NSi (space group Pbca)
functional: DFT-HSE06
magnetic moment per atom: 0.00 Bohr magnetons per atom

Li2PPt (space group P63/mmc)
functional: DFT-r2SCAN
magnetic moment per atom: 0.00 Bohr magnetons per atom

I2S5Sb4 (space group C2)
functional: r2SCAN+rVV10
magnetic moment per atom: 0.00 Bohr magnetons per atom

NaNbSe2 (space group P63/mmc)
functional: r2SCAN+rVV10
magnetic moment per atom: 0.00 Bohr magnetons per atom

CIr7Rh2 (space group P-6m2)
functional: DFT-r2SCAN
magnetic moment per atom: 0.00 Bohr magnetons per atom

CsCl-type HgLa
functional: r2SCAN+rVV10
magnetic moment per atom: 0.20 Bohr magnetons per atom

Al2SnTe4 (space group C2)
functional: DFT-r2SCAN
magnetic moment per atom: 0.00 Bohr magnetons per atom

Dy2NiAs2 (space group P63/mmc)
functional: DFT-r2SCAN
remark: 4f moments left out
magnetic moment per atom: 0.00 Bohr magnetons per atom

Ge2N2Sr3 (space group P21/m)
functional: DFT-PBEsol
magnetic moment per atom: 0.00 Bohr magnetons per atom

AsBaFMn (space group P4/nmm)
functional: DFT-r2SCAN
magnetic moment per atom: 0.00 Bohr magnetons per atom

AsGeI6Rb (space group R3)
functional: DFT-r2SCAN
magnetic moment per atom: 0.00 Bohr magnetons per atom

Mo2TeSe3 (space group P3m1)
functional: optB86b-vdW
magnetic moment per atom: 0.00 Bohr magnetons per atom

RuSi2Zr2 (space group P4/mbm)
functional: DFT-r2SCAN
magnetic moment per atom: 0.00 Bohr magnetons per atom

Ag2Al2HgSe5 (space group C2)
functional: DFT-r2SCAN
magnetic moment per atom: 0.00 Bohr magnetons per atom

GeO4W (space group Cc)
functional: r2SCAN+D4
magnetic moment per atom: 0.00 Bohr magnetons per atom

BePtZn (space group F-43m)
functional: DFT-r2SCAN
magnetic moment per atom: 0.00 Bohr magnetons per atom